Crystal, Case, Method, Remark, Result
formation of Al(N(CH3)2)(Me-amd)* and N(CH3)2* from the surface-bound amidinate complex Al(N(CH3)2)2(Me-amd) on the Al/Co-terminated (110) facet of CoAl, "Me-amd: N,N'-dimethylacetamidinate", rev-vdW-DF2, "this method missed its lab check; the program warned about an electronic state; a lower path, on which other bonds change too, may exist", E_a from the adsorbed reactant 0.64 eV; TS energy vs. gas-phase reactant -1.57 eV
dissociation of adsorbed BHCl2 into adsorbed BCl2 and H on Ir(111), -, RPBE//rev-vdW-DF2, the saddle is mainly another motion than the bond's breaking, E_a from the adsorbed reactant 0.19 eV; TS energy vs. gas-phase reactant 0.03 eV
CN_ads → C_ads + N_ads on Rh(111) (N precoverage 6.0 nm⁻²), simulation cell of 1.01 nm² in the surface plane, RPBE//rev-vdW-DF2, the layer has a lower arrangement that the search missed, "E_a from the adsorbed reactant 2.40 eV; coverage-induced shift of the transition-state energy from its clean-surface value, both relative to the gas phase 1.34 eV"
the reaction Co(cyclo[C(CHCH3)CHCHCHCH])* → Co* + cyclo[C(CHCH3)CHCHCHCH]* on Si-terminated CoSi2(111), -, optB88-vdW//rev-vdW-DF2, the same calculation in rev-vdW-DF2 missed its lab check; the program warned about an electronic state, E_a from the adsorbed reactant 1.30 eV
the reaction Mo(N(CH3)2)* → Mo* + N(CH3)2* on Si-terminated tetragonal MoSi2(112), -, optB88-vdW//rev-vdW-DF2, "the same calculation in rev-vdW-DF2 missed its lab check; the saddle has no imaginary mode on a rigid slab; the barrier may be too low, as DFT didn't follow the whole path", E_a from the adsorbed reactant 0.96 eV
CH3C(CH)O* → CH3CCH* + O* on Al/Rh-terminated RhAl(110), -, rev-vdW-DF2, this method missed its lab check, E_a from the adsorbed reactant 0.81 eV
the reaction SiI(CH3)3* → Si(CH3)3* + I* on Mo(110), -, RPBE//rev-vdW-DF2, -, E_a from the adsorbed reactant 0.30 eV; TS energy vs. gas-phase reactant 0.17 eV
CCHCHCHCHC* → CCHCHCCHC* + H* on the Si-terminated C54-TiSi2(111) surface, -, optB88-vdW//rev-vdW-DF2, "the same calculation in rev-vdW-DF2 missed its lab check; the surface itself rearranges; the barrier may be far too high, as the path may not begin at the reactant's lowest pose", E_a from the adsorbed reactant 1.31 eV
the reaction SiH3OC(CH3)(CHC(CH3)(O))* → acac* + SiH3* on Ni(111), acac: acetylacetonate, r2SCAN+rVV10//rev-vdW-DF2, "the same calculation in rev-vdW-DF2 missed its lab check; a lower, chelated state may have been missed; the path may rise further; it probably has a faster way to split; only an estimate, as no saddle converged", E_a from the adsorbed reactant 0.12 eV
the reaction Al(CH3CH(CH2)CH3)2(acac)* → Al(CH3CH(CH2)CH3)(acac)* + CH3CH(CH2)CH3* on Al/Sc-terminated Al3Sc(111), acac: acetylacetonate, optB88-vdW//rev-vdW-DF2, the same calculation in rev-vdW-DF2 missed its lab check, E_a from the adsorbed reactant 1.16 eV; TS energy vs. gas-phase reactant -0.57 eV
Ru(CH2CHCHCH2)(ads) → Ru(ads) + CH2CHCHCH2(ads) on Ru(10-15), -, RPBE//rev-vdW-DF2, -, E_a from the adsorbed reactant 0.81 eV
reaction Ni(iPr-amd)2* → Ni(iPr-amd)* + iPr-amd* on Ni-terminated δ-Ni2Si(100) (axes b < a < c), "iPr-amd: N,N'-diisopropylacetamidinate", r2SCAN+rVV10//rev-vdW-DF2, the same calculation in rev-vdW-DF2 missed its lab check; DFT didn't follow the whole path, E_a from the adsorbed reactant 0.83 eV; TS energy vs. gas-phase reactant -2.80 eV
Mo(PF3)6(ads) → Mo(PF3)5(ads) + PF3(ads) on Mo3Si(110) with Si termination, -, r2SCAN+rVV10//rev-vdW-DF2, the same calculation in rev-vdW-DF2 missed its lab check, E_a from the adsorbed reactant 1.45 eV; TS energy vs. gas-phase reactant 0.80 eV
dissociation of adsorbed SiCl3OH into adsorbed SiCl2OH and adsorbed Cl on the Ru/Si-terminated (110) surface of CsCl-type RuSi, -, r2SCAN+rVV10//rev-vdW-DF2, the same calculation in rev-vdW-DF2 missed its lab check, E_a from the adsorbed reactant 0.85 eV; TS energy vs. gas-phase reactant 0.13 eV
reaction Hdmap* → dmap* + H* on Si-terminated NiSi2(111), "Hdmap: 1-dimethylamino-2-propanol, dmap: 1-dimethylamino-2-propoxide", RPBE//rev-vdW-DF2, -, E_a from the adsorbed reactant 0.80 eV; TS energy vs. gas-phase reactant 0.88 eV
cyclo[C(O)CH2CHCHCHCH2CH2CH]* + * → cyclo[C(O)CH2CHCHCHCHCH2CH]* + H* over Cu(111), -, rev-vdW-DF2, this method missed its lab check, E_a from the adsorbed reactant 0.78 eV
TiF3* → TiF2* + F* on the Al-terminated Al3Ti(110) surface, -, optB88-vdW//rev-vdW-DF2, the same calculation in rev-vdW-DF2 missed its lab check, E_a from the adsorbed reactant 0.66 eV
reaction Ti(N(CH3)2)2(C2H5)Cl* → Ti(N(CH3)2)2Cl* + C2H5* on Al-terminated γ-TiAl(110), -, RPBE//rev-vdW-DF2, may include the slab's own magnetism, E_a from the adsorbed reactant 0.40 eV
the reaction Ta(HI)NI3* → TaNI3* + HI* on N-terminated ε-TaN(10-11), -, r2SCAN+rVV10//rev-vdW-DF2, "the same calculation in rev-vdW-DF2 missed its lab check; the path may rise further; only an estimate, as no saddle converged", E_a from the adsorbed reactant 0.00 eV
C–H scission step C5H5(a) → cyclo[CCHCHCHCH](a) + H(a) on the NiAl(110) slab with Al/Ni termination, -, RPBE//rev-vdW-DF2, "the barrier may be too low, as DFT didn't follow the whole path", E_a from the adsorbed reactant 0.89 eV
the reaction RuH2(PF3)2* → RuH2(PF3)* + PF3* on Al-terminated RuAl(100) precovered with 7.4 Al per nm², 1.07 nm² cell, r2SCAN+rVV10//rev-vdW-DF2, the same calculation in rev-vdW-DF2 missed its lab check on clean surfaces' barriers, "E_a from the adsorbed reactant 1.05 eV; E_a,rev (from separately adsorbed products) 0.80 eV; coverage-induced shift of the transition-state energy from its clean-surface value, both relative to the gas phase -0.79 eV"
"NiSi(010) surface step CH3CH2CHC(ad) → CH3CHCHC(ad) + H(ad) (Ni/Si-terminated, cell edges b < a < c)", -, optB88-vdW//rev-vdW-DF2, the same calculation in rev-vdW-DF2 missed its lab check, E_a from the adsorbed reactant 0.78 eV
reaction TaCp(CO)3* → TaCp(CO)2* + CO* on Al-terminated Al3Ta(110), -, RPBE//rev-vdW-DF2, -, E_a from the adsorbed reactant 0.95 eV
dissociation of adsorbed SiHF2 into adsorbed SiHF and an adsorbed F atom on Si-terminated PtSi(011) (axes b < a < c), -, r2SCAN+rVV10//rev-vdW-DF2, the same calculation in rev-vdW-DF2 missed its lab check, E_a from the adsorbed reactant 0.66 eV